With PBEsol, we obtain for KNa2SbI6 (No. 83) a calculated band gap of 0.3 eV.